alpha-Al2O3 (R-3c), Zn(Al)-Hf(Al) complex, charge +1, spin 1/2, about C1 symmetry by HSE06 hybrid DFT (remark: HSE06, which gave the structure, may spread the hole too far) -> total aluminum spin population -0.02 electrons, total hafnium spin population 0.00 electrons, total oxygen spin population 0.91 electrons, total zinc spin population 0.10 electrons